[r2SCAN with half a core hole] reduced-density amorphous InGaZnO₄ (ρ = 4.75 g cm⁻³), O atom (of those within 4 Å) whose 1s level changes most at an O vacancy (charge 0) (remark: such values missed their lab check; a learned potential made the glass; some sites aren't minima in HSE06; some sites include a lasting rearrangement of the glass): site-averaged O K-edge onset shift ΔE_onset (15 sites, relative to the same atom in the defect-free cell) = -0.40 eV, ΔE_onset (O K-edge XAS, same atom with defect minus without, min over 15 sites) = -0.97 eV, O K-edge absorption onset shift relative to the same atom without the defect, maximum over 15 sites = 0.23 eV, spread (1 s.d.) of the X-ray absorption onset shift at the oxygen K edge among 15 sites = 0.35 eV, O K-edge XANES onset energy shift with respect to the same atom in the defect-free host, averaged over the 3 sites where the absorber is bonded to 2 In and 1 Ga = -0.25 eV, shift of the onset of the O K-edge absorption (relative to the same atom without the defect, mean over the 4 sites where it's bonded to 1 In, 1 Ga and 1 Zn) = -0.62 eV
[r2SCAN with a full core hole] amorphous In-Ga-Zn oxide (In:Ga:Zn = 3:1:2), O atom (neighbours In at 2.05 Å (which has 5 O), In at 2.08 Å (5 O), In at 2.20 Å (6 O); 2.98 Å from the defect) at an O vacancy (charge +2; the missing O was bonded to 1 In, 1 Ga and 2 Zn; nearest metals Zn at 2.0 Å, Zn at 2.3 Å, In at 2.6 Å, Ga at 2.6 Å and In at 3.3 Å) (remark: such values missed their lab check; a learned potential made the glass): O K-edge XANES onset shift (same atom, with defect minus without) = -0.40 eV, O K-edge absorption centroid shift relative to the same atom without the defect = 0.05 eV
[r2SCAN with a full core hole] indium gallium oxide (amorphous, 3 In per 1 Ga), O atom (neighbours Ga at 1.83 Å (which has 4 O), In at 2.12 Å (5 O), In at 2.14 Å (6 O); 3.62 Å from the defect) at an O vacancy (charge 0; the missing O was bonded to 2 In and 1 Ga; nearest metals Ga at 1.6 Å, In at 2.0 Å, In at 2.6 Å, In at 2.9 Å and In at 3.7 Å) (remark: such values missed their lab check; a learned potential made the glass): O K-edge XANES onset shift (same atom, with defect minus without) = -0.25 eV, O K-edge absorption centroid shift relative to the same atom without the defect = 0.34 eV
[r2SCAN with half a core hole] amorphous Ga2O3, O atom (neighbours Ga at 1.82 Å (which has 4 O), Ga at 1.91 Å (5 O), Ga at 1.93 Å (5 O); 2.64 Å from the defect) at an O vacancy (charge +2; the missing O was bonded to 3 Ga; nearest metals Ga at 2.6 Å, Ga at 2.8 Å, Ga at 2.8 Å, Ga at 3.0 Å and Ga at 3.2 Å) (remark: such values missed their lab check; a learned potential made the glass): O K-edge XANES onset shift (same atom, with defect minus without) = -0.43 eV, O K-edge absorption centroid shift relative to the same atom without the defect = -0.40 eV
[r2SCAN with a full core hole] indium gallium oxide (amorphous, 1 In per 1 Ga), O atom (of a hydroxyl; neighbours In at 2.18 Å (which has 6 O), In at 2.22 Å (6 O), In at 2.38 Å (7 O); H at 0.980 Å; 0.98 Å from the defect) at interstitial H (charge +1; as a hydroxyl; nearest metals In at 2.6 Å, In at 2.7 Å, In at 2.7 Å, In at 3.0 Å and Ga at 3.0 Å) (remark: such values missed their lab check; a learned potential made the glass; includes a lasting rearrangement of the glass): O K-edge XANES onset shift (same atom, with defect minus without) = 2.06 eV, O K-edge absorption centroid shift relative to the same atom without the defect = 1.22 eV
[r2SCAN with a full core hole] amorphous In-Zn oxide (In:Zn = 1:3), O atom (neighbours In at 2.05 Å (which has 4 O), Zn at 2.12 Å (4 O), Zn at 2.14 Å (5 O), Zn at 2.19 Å (5 O); 2.74 Å from the defect) at an O vacancy (charge 0; the missing O was bonded to 1 In and 3 Zn; nearest metals In at 1.7 Å, Zn at 1.8 Å, Zn at 1.9 Å, Zn at 2.3 Å and Zn at 3.4 Å) (remark: such values missed their lab check; a learned potential made the glass): O K-edge XANES onset shift (same atom, with defect minus without) = -0.39 eV, O K-edge absorption centroid shift relative to the same atom without the defect = -0.18 eV
[r2SCAN with a full core hole] amorphous In-Ga-Zn oxide (In:Ga:Zn = 1:3:6), O atom (neighbours Zn at 1.88 Å (which has 4 O), Zn at 1.94 Å (3 O), In at 2.11 Å (5 O), Zn at 2.41 Å (5 O); 3.21 Å from the defect) at an O vacancy (charge 0; the missing O was bonded to 1 Ga and 3 Zn; nearest metals Zn at 1.5 Å, Zn at 1.6 Å, Zn at 1.9 Å, Ga at 2.6 Å and Zn at 3.1 Å) (remark: such values missed their lab check; a learned potential made the glass; includes a lasting rearrangement of the glass): O K-edge XANES onset shift (same atom, with defect minus without) = -0.67 eV, O K-edge absorption centroid shift relative to the same atom without the defect = -0.04 eV
[r2SCAN with half a core hole] indium zinc oxide (amorphous, 1 In per 1 Zn), O atom (of a hydroxyl; neighbours Zn at 2.02 Å (which has 4 O), In at 2.21 Å (6 O), Zn at 2.27 Å (5 O); H at 0.990 Å; 0.99 Å from the defect) at interstitial H (charge +1; as a hydroxyl; nearest metals Zn at 2.4 Å, In at 2.5 Å, Zn at 2.6 Å, In at 2.6 Å and In at 2.7 Å) (remark: such values missed their lab check; a learned potential made the glass): O K-edge XANES onset shift (same atom, with defect minus without) = 1.61 eV, O K-edge absorption centroid shift relative to the same atom without the defect = 1.39 eV
[LAK with a full core hole on r2SCAN geometries] a-In–Ga–Zn–O with cation ratio In:Ga:Zn = 2:1:2, O atom (neighbours Ga at 1.82 Å (which has 4 O), Zn at 2.01 Å (4 O), In at 2.08 Å (4 O); 2.77 Å from the defect) at an O vacancy (charge +2; the missing O was bonded to 1 Ga and 3 Zn; nearest metals Ga at 2.1 Å, Zn at 2.2 Å, Zn at 2.3 Å, Zn at 2.7 Å and Zn at 3.2 Å) (remark: such values missed their lab check; a learned potential made the glass; includes a lasting rearrangement of the glass): O K-edge XANES onset shift (same atom, with defect minus without) = -0.17 eV, O K-edge absorption centroid shift relative to the same atom without the defect = 0.10 eV
[LAK with a full core hole on r2SCAN geometries] a-In–Ga–Zn–O with cation ratio In:Ga:Zn = 10:1:1, O atom (neighbours In at 2.11 Å (which has 6 O), In at 2.12 Å (6 O), In at 2.14 Å (5 O), In at 2.32 Å (6 O); 3.54 Å from the defect) at an O vacancy (charge +2; the missing O was bonded to 3 In; nearest metals In at 1.9 Å, In at 2.2 Å, In at 2.6 Å, In at 3.5 Å and In at 3.7 Å) (remark: such values missed their lab check; a learned potential made the glass; the structure isn't a minimum in HSE06; includes a lasting rearrangement of the glass): O K-edge XANES onset shift (same atom, with defect minus without) = 0.07 eV, O K-edge absorption centroid shift relative to the same atom without the defect = -0.22 eV
[LAK with a full core hole on r2SCAN geometries] amorphous In2O3, O atom (neighbours In at 2.16 Å (which has 5 O), In at 2.20 Å (5 O), In at 2.22 Å (5 O), In at 2.28 Å (6 O); 2.6 Å from the defect) at an O vacancy (charge +2; the missing O was bonded to 3 In; nearest metals In at 2.2 Å, In at 2.6 Å, In at 2.7 Å, In at 3.4 Å and In at 3.7 Å) (remark: such values missed their lab check; a learned potential made the glass; includes a lasting rearrangement of the glass): O K-edge XANES onset shift (same atom, with defect minus without) = -0.62 eV, O K-edge absorption centroid shift relative to the same atom without the defect = 0.30 eV
[r2SCAN with a full core hole] a-In–Ga–Zn–O with cation ratio In:Ga:Zn = 4:2:3, O atom (of a hydroxyl; neighbours In at 2.23 Å (which has 5 O), In at 2.26 Å (6 O), In at 2.31 Å (5 O); H at 0.995 Å; 1.0 Å from the defect) at interstitial H (charge +1; as a hydroxyl; nearest metals In at 2.6 Å, In at 2.6 Å, In at 2.7 Å, Ga at 2.8 Å and In at 3.0 Å) (remark: such values missed their lab check; a learned potential made the glass): O K-edge XANES onset shift (same atom, with defect minus without) = 2.00 eV, O K-edge absorption centroid shift relative to the same atom without the defect = 0.86 eV
[LAK with a full core hole on r2SCAN geometries] a-In–Ga–Zn–O with cation ratio In:Ga:Zn = 1:2:1, O atom (of a hydroxyl; neighbours Zn at 1.94 Å (which has 4 O), Ga at 1.96 Å (5 O), Zn at 2.23 Å (5 O); H at 0.978 Å; 0.98 Å from the defect) at interstitial H (charge +1; as a hydroxyl; nearest metals Ga at 2.3 Å, Zn at 2.4 Å, Ga at 2.5 Å, Zn at 2.7 Å and Ga at 2.9 Å) (remark: such values missed their lab check; a learned potential made the glass): O K-edge XANES onset shift (same atom, with defect minus without) = 2.10 eV, O K-edge absorption centroid shift relative to the same atom without the defect = 0.94 eV
[r2SCAN with half a core hole] amorphous In-Ga-Zn oxide (In:Ga:Zn = 5:1:3), O atom (neighbours Zn at 1.89 Å (which has 3 O), In at 2.18 Å (5 O), In at 2.27 Å (5 O), In at 2.27 Å (5 O); 2.61 Å from the defect) at an O vacancy (charge +2; the missing O was bonded to 2 In and 2 Zn; nearest metals Zn at 2.3 Å, In at 2.6 Å, Zn at 2.8 Å, In at 2.8 Å and Ga at 3.1 Å) (remark: such values missed their lab check; a learned potential made the glass; includes a lasting rearrangement of the glass): O K-edge XANES onset shift (same atom, with defect minus without) = 0.01 eV, O K-edge absorption centroid shift relative to the same atom without the defect = -0.16 eV